PBEsol ΔSCF on r2SCAN+rVV10 geometries run on hydroxyl-terminated α-Al2O3(0001) at a bridging OH coverage of 15.3 nm⁻², C atom (in C2H6Al; bonded to 3 H and Al; one of 2 alike) of the adsorbed product of the step O-H* + AlMe3 → O-AlMe2* + CH4, coverage 0.73 × 10¹⁴ cm⁻² (remark: not checked against measurements; the product may have lower forms) finished: ΔE_B(C 1s) relative to gaseous Me3Al (reference C bound to 3 H and Al) = -2.50 eV
RPBE run on S-for-Al substitution at the coincidence-type interphase boundary between (110)-oriented RuAl and (0001)-oriented Ti, one solute per 1.26 nm² of interface, lattice-matched at 10:18 surface cells with a 5.3° twist, mismatch strain of -2.2% and -4.2% taken up by Ti (remark: the same calculation in r2SCAN missed its lab check; an idealized interface, with no sites tried inside the Ti; the conductor would break within itself first) finished: change in ideal work of separation per segregant atom, Rice-Wang thermodynamic model, segregant on the RuAl fracture surface (negative if embrittling) = -0.94 eV
optB88-vdW//r2SCAN+rVV10 run on TiN(111) + 1 ML O (next-layer N sites) + 1/3 ML H (on O), tetrakis(dimethylamido)zirconium adsorbed, 0.93 nm² supercell (remark: not checked against measurements; a lower, reacted state exists) finished: adsorption energy of the intact molecule, negative when bound = -0.78 eV
ωB97X-D3(BJ) run on gaseous Co(EtCp)⁺, quartet, cation of: (ethylcyclopentadienyl)cobalt finished: Hirshfeld charge of the cobalt atom = 0.60 e, stockholder (Hirshfeld) charge on the ethylcyclopentadienyl ligand = 0.40 e, spin population (Hirshfeld) of the cobalt atom = 2.48, Hirshfeld spin population on the ethylcyclopentadienyl ligand = 0.52